[r²SCAN] Ti₃RuO₈ (space group Immm, no. 71): total magnetic moment per atom = 0.00 μB per atom
[LDA] larnite (calcium orthosilicate): total magnetic moment per atom = 0.00 μB per atom